First-principles data

| compound | space group | case | theory | calculated band gap Eg [eV] | expt. |
|---|---|---|---|---|---|
| intermetallic TiPd4 | No. 87 | - | TASK | 0.00 | - |
| 2H-ScCuO2 | No. 194 | P = 5 GPa | HSE06 hybrid DFT | 3.86 | ScCuO2 (phase not stated) at ambient pressure: band gap 3.5 eV |
| intermetallic Y2PtAl | No. 38 | - | HSE03 | 0.00 | - |
| Ag4ZnCuAl2 | Cmmm | - | N12 | 0.00 | - |